Simulation summary

Si0.5Ge0.5(100)-(2×1) with one H per dimer atom, after substituting Br for 6.5 H per nm², removal of one surface atom as SiBr(g), lateral cell area of 1.23 nm² | HSE06//r2SCAN+rVV10 (remark: not checked against measurements; an upper bound; one random arrangement of the alloy) | removal energy of the most easily removed site found, with surface species providing any ligands: 5.19 eV
SiH2(NEt2)2 adsorbed on Ru(0001), with a full layer of H in fcc hollows, not dissociated, surface concentration 0.63E14 cm-2 | r2SCAN+rVV10 (remark: at best metastable, as a reacted form is lower in r2SCAN+rVV10) | E_def(surface): 1.76 eV | adsorbate deformation energy: 1.55 eV | adsorbate-slab interaction energy, excluding deformation energies: -4.31 eV | nonlocal dispersion contribution to the adsorption energy: -1.00 eV
amorphous-phase InGaZnO4, Ga atom (with a share of the trapped electrons; neighbours O at 1.84, 1.87, 1.90 and 1.91 Å; nearest metal In at 3.07 Å; 2.26 Å from the defect) at an O vacancy (charge 0; the missing O was bonded to 1 In, 1 Ga and 1 Zn; nearest metals In at 1.8 Å, Zn at 1.9 Å, Ga at 2.3 Å, In at 2.9 Å and In at 3.5 Å) | HSE06 on r2SCAN geometries (remark: such values missed their lab check; a learned potential made the glass) | gallium-71 quadrupolar coupling C_Q: 33.2 MHz | asymmetry parameter of the nuclear quadrupole interaction: 0.55
corundum (Al2O3), C substituting for Al (CAl), charge 0, spin 1/2, about C3 symmetry, nucleus: Al with 6 O at 1.83 to 1.97 Å, 2.95 Å from the atom with the most spin, mean of 3 alike | HSE06 (remark: the isotropic part lacks core polarization) | smallest-magnitude principal component of A(²⁷Al): 4.80 MHz | intermediate-magnitude principal component of A(²⁷Al): 5.22 MHz | principal ²⁷Al hyperfine coupling of largest magnitude: 7.93 MHz
surface reaction TiF4* + AlCl2* → AlCl2F* + TiF3* on the Al-terminated γ-TiAl(110) surface | optB88-vdW//rev-vdW-DF2 (remark: the same calculation in rev-vdW-DF2 missed its lab check) | activation energy relative to the separately adsorbed reactants: 0.53 eV
α-quartz SiO2(0001) with 9.7 geminal silanols per nm², Al atom (bonded to 3 C, and to O of the surface) of intact adsorbed AlEt3, coverage 0.70 per nm² | r2SCAN+rVV10 | shortest Al–C bond: 1.98 Å | maximum bond distance r_max(Al–C): 2.00 Å | adsorbate–substrate bond distance d(Al–O): 1.98 Å | height h above the top non-H atom of the adsorbate-free slab: 2.0 Å
5-atom Mo cluster on the unpassivated (001) surface of β-Mo2N-type tetragonal W2N, putative global minimum, unreacted with the surface | RPBE (remark: the same calculation in r2SCAN+rVV10 missed its lab check; rests on an intact structure that is metastable against reacting with the surface; the surface is metastable, as it has a lower form) | energy gain per atom on clustering of isolated adatoms (positive if clustering is favorable): 0.70 eV | dissociation energy for loss of one atom as an isolated adatom: 0.80 eV | E/atom above the bulk metal: 1.13 eV | Eb/n relative to isolated gas-phase atoms (positive = bound): 4.52 eV | reaction energy for dissociation into adsorbed fragments of 3 and 2 atoms: 1.67 eV
Si(100) 2×1 with both atoms of every dimer bearing one F, etch step (*Si)2(*SiF)Si• + ClF3(g) → (*Si)2(*SiF)SiF + ClF2(g) (the dangling bond taking F from ClF3), lateral cell area of 1.18 nm² | rev-vdW-DF2//r2SCAN+rVV10 (remark: r2SCAN+rVV10 missed its lab check on barriers; a structure isn't fully relaxed; its electronic state is in doubt; no saddle was found; other bonds change too; semilocal DFT tends to lower or remove radicals' barriers) | largest cumulative energy rise from any state to a later one on the reaction and desorption pathway: 1.93 eV